First-principles data

Crystal	Symmetry	System	Functional	Remark	Result
GdVO4	I41/amd	at 600 K	r2SCAN	-	lattice thermal conductivity 4.1 W/(m K); isotopically pure lattice thermal conductivity 4.1 W/(m K); lattice thermal conductivity in 100 nm grains 3.3 W/(m K); lattice thermal diffusivity 1.5 mm²/s; isochoric heat capacity 2.74 MJ/(m³ K); heat capacity weighted anharmonic linewidth percent of frequency 4.2
ZrMgN2	I41/amd	-	r2SCAN	-	rms displacement at 298 K (Mg, c) 0.091 Å; rms displacement at 298 K (Mg, perpendicular to c) 0.066 Å; rms displacement at 298 K (Zr, c) 0.056 Å; rms displacement at 298 K (Zr, perpendicular to c) 0.059 Å; rms displacement at 298 K (N, c) 0.065 Å; rms displacement at 298 K (N, perpendicular to c) 0.062 Å
Ge3As2P	C2/m	-	r2SCAN and r2SCAN+rVV10	-	static dielectric constant 13.2
Ga3LaCaOS6	P21	-	r2SCAN	signs depend on the cell's orientation	Pockels coefficient (r41) -1.12 pm/V; Pockels coefficient (r63) -0.96 pm/V; Pockels coefficient (r52) -0.96 pm/V; Pockels coefficient (r32) -0.84 pm/V; Pockels coefficient (r22) -0.39 pm/V; Pockels coefficient (r12) -0.36 pm/V
Ag3SO4F	P-43m	-	r2SCAN	-	static dielectric constant 8.7
w-BAs	-	n-type carriers	r2SCAN+SOC	-	Seebeck coefficient at 600 K (doping 1e+18 per cm³) -632 μV/K; Seebeck coefficient at 600 K (doping 1e+19 per cm³) -435 μV/K; Seebeck coefficient at 600 K (doping 1e+20 per cm³) -247 μV/K; Seebeck coefficient at 600 K (doping 1e+21 per cm³) -114 μV/K
TlAlO2	Fd-3m	-	r2SCAN	-	calculated least direct gap with spin-orbit coupling 2.01 eV
Ga2GeSe	I-42d	electrons	r2SCAN+SOC	-	highest power factor over relaxation time (with a coefficient of at least 100 microvolt per K, 300 K) 0.89 ×10¹⁰ W/(m K² s)
CoLaSeO6	P312	-	r2SCAN	-	powder d 2.35 pm/V; largest d with pump and harmonic polarised alike 3.40 pm/V; Miller ratio 0.045 pm/V
ZnCdS2	Cm	-	r2SCAN	-	highest phonon frequency 331 cm-1; highest longitudinal phonon frequency at gamma 331 cm-1; mean phonon frequency 192 cm-1; Debye temperature of the mean phonon frequency 368 K; widest phonon gap 57 cm-1; zero point energy 35.7 meV/atom
CrB-type WB	-	-	PBEsol+SOC	-	superconducting temperature at other mu star (0.10) 8.0 K; superconducting temperature at other mu star (0.16) 4.1 K
Hg2MgS3	Cmc21	-	r2SCAN and r2SCAN+rVV10	-	static dielectric constant 13.1